DFT results

crystal & space group & system & experimental value & method & remark & result \\
\hline
normal spinel Al₂MgO₄ & - & - & - & r2SCAN's bands and phonons, by Fröhlich's formula & - & Fröhlich polaron coupling constant for the carrier type with stronger coupling, using phonons from r2SCAN 7.2 \\
Ga₂Mg₂SeS₄ & P3̄m1, no. 164 & - & - & evGW0 & - & computed band gap E_g 2.37 eV \\
ZnCuAgGeTe₄ & I4̄, no. 82 & - & - & r2SCAN, of the electrons alone, at long wavelengths & - & double refraction 0.121; index of refraction (n) 3.627 \\
FeSc₂Si₂ & C2/m, no. 12 & - & - & r²SCAN & - & bandwidth of hyperbolic dispersion 0.00 eV; chroma 3; CIELAB L* 74; CIELAB red–green component 2; colour coordinate b* 3; minimum plasma energy over polarizations 1.02 eV \\
Ca3SbN & Pm-3m & - & - & r2SCAN+rVV10 & - & enthalpy of formation -1.33 eV per atom \\
TbBi & Pm-3m & - & - & r2SCAN+rVV10 & 4f levels left out & computed band gap E_g 0.00 eV \\
Bi3SbTe6 & P21/m & - & - & r²SCAN & - & enthalpy of formation -0.20 eV per atom \\
defect chalcopyrite Al₂ZnTe₄ & - & - & - & HSE06 & - & computed band gap E_g 2.52 eV \\
CaS & F-43m & (210) surface & - & r²SCAN & - & specific surface energy 0.73 J/m² \\
SrCo2In9 & P6/mmm & - & - & PBEsol & - & crystal density 7.57 g/cc; ΔE vs. competing phases 18 meV atom⁻¹; D(E_F) 0.32 per eV per atom \\
SrSi2 & P4332 & - & density 3.35 g/cm³ (cubic) & r²SCAN & - & crystal density 3.41 g/cc; ΔE vs. competing phases -31 meV atom⁻¹; energy of cohesion 4.13 eV per atom; D(E_F) 0.11 per eV per atom \\
ScYO₂ & R3̄m, no. 166 & - & - & r2SCAN, with independent particles & - & film k at 248 nm 0.55; n (film, λ = 248 nm) 1.68 \\